Calculated properties

MnCa<sub>2</sub>SbO<sub>6</sub> (space group P2<sub>1</sub>/m) (300 K) was studied in r2SCAN+U, where its lattice thermal conductivity κ<sub>L</sub> of an individual 100 nm crystallite along the a axis equals 3.2 W/m·K, its intragrain lattice thermal conductivity along b for a grain size of 100 nm equals 4.3 W/m·K and its c-axis κ<sub>ph</sub> within one 100 nm crystallite equals 3.1 W/m·K.

Within r2SCAN meta-GGA, Fe<sub>2</sub>Ca<sub>3</sub>N<sub>4</sub> (space group Imm2) (300 K) is found to have a lattice thermal conductivity κ<sub>L</sub> of an individual 100 nm crystallite along the a axis of 2.3 W/m·K, an intragrain lattice thermal conductivity along b for a grain size of 100 nm of 3.8 W/m·K and a c-axis κ<sub>ph</sub> within one 100 nm crystallite of 1.8 W/m·K.

InLiSi<sub>2</sub>O<sub>6</sub> clinopyroxene (300 K) was studied in r2SCAN meta-GGA, where its lattice thermal conductivity κ<sub>L</sub> of an individual 100 nm crystallite along the a axis equals 4.0 W/m·K, its intragrain lattice thermal conductivity along b for a grain size of 100 nm equals 3.9 W/m·K and its c-axis κ<sub>ph</sub> within one 100 nm crystallite equals 8.1 W/m·K.

Within r2SCAN+rVV10, Ga2CrS4 (space group P-1) (at 300 K) is found to have a lattice thermal conductivity κ<sub>L</sub> of an individual 100 nm crystallite along the a axis of 9.4 W/m·K, an intragrain lattice thermal conductivity along b for a grain size of 100 nm of 7.4 W/m·K and a c-axis κ<sub>ph</sub> within one 100 nm crystallite of 0.74 W/m·K.

Cd<sub>2</sub>CaRb<sub>2</sub>O<sub>4</sub> (space group C2/m) (300 K) was studied in r2SCAN meta-GGA, where its lattice thermal conductivity κ<sub>L</sub> of an individual 100 nm crystallite along the a axis equals 1.4 W/m·K, its intragrain lattice thermal conductivity along b for a grain size of 100 nm equals 2.6 W/m·K and its c-axis κ<sub>ph</sub> within one 100 nm crystallite equals 1.6 W/m·K.

MnPO<sub>4</sub>F (space group P-1) (600 K) was studied in r2SCAN+U, where its lattice thermal conductivity κ<sub>L</sub> of an individual 100 nm crystallite along the a axis equals 4.5 W/m·K, its intragrain lattice thermal conductivity along b for a grain size of 100 nm equals 4.8 W/m·K and its c-axis κ<sub>ph</sub> within one 100 nm crystallite equals 5.3 W/m·K.

Within r2SCAN meta-GGA, ZnCa<sub>2</sub>AsP (space group Cmc2<sub>1</sub>) (300 K) is found to have a lattice thermal conductivity κ<sub>L</sub> of an individual 100 nm crystallite along the a axis of 3.1 W/m·K, an intragrain lattice thermal conductivity along b for a grain size of 100 nm of 1.3 W/m·K and a c-axis κ<sub>ph</sub> within one 100 nm crystallite of 2.0 W/m·K.

Within r2SCAN meta-GGA, BiCa<sub>4</sub>AsO (space group I4mm) (600 K) is found to have a lattice thermal conductivity κ<sub>L</sub> of an individual 100 nm crystallite along the a axis of 1.4 W/m·K, an intragrain lattice thermal conductivity along b for a grain size of 100 nm of 1.4 W/m·K and a c-axis κ<sub>ph</sub> within one 100 nm crystallite of 0.83 W/m·K.

Within r2SCAN meta-GGA, CaTi<sub>4</sub>As<sub>6</sub>O<sub>24</sub> (space group R-3) (300 K) is found to have a lattice thermal conductivity κ<sub>L</sub> of an individual 100 nm crystallite along the a axis of 1.5 W/m·K, an intragrain lattice thermal conductivity along b for a grain size of 100 nm of 1.5 W/m·K and a c-axis κ<sub>ph</sub> within one 100 nm crystallite of 1.6 W/m·K.

Within r2SCAN meta-GGA, MgB<sub>12</sub>C<sub>2</sub> (space group Imma) (300 K) is found to have a lattice thermal conductivity κ<sub>L</sub> of an individual 100 nm crystallite along the a axis of 21 W/m·K, an intragrain lattice thermal conductivity along b for a grain size of 100 nm of 12 W/m·K and a c-axis κ<sub>ph</sub> within one 100 nm crystallite of 21 W/m·K.

SrTlF<sub>5</sub> (space group C2/c) (300 K) was studied in r2SCAN meta-GGA, where its lattice thermal conductivity κ<sub>L</sub> of an individual 100 nm crystallite along the a axis equals 1.6 W/m·K, its intragrain lattice thermal conductivity along b for a grain size of 100 nm equals 1.1 W/m·K and its c-axis κ<sub>ph</sub> within one 100 nm crystallite equals 1.4 W/m·K.

NiMg<sub>4</sub>O<sub>5</sub> (space group C2/m) (600 K) was studied in r2SCAN+U, where its lattice thermal conductivity κ<sub>L</sub> of an individual 100 nm crystallite along the a axis equals 7.7 W/m·K, its intragrain lattice thermal conductivity along b for a grain size of 100 nm equals 10 W/m·K and its c-axis κ<sub>ph</sub> within one 100 nm crystallite equals 7.0 W/m·K.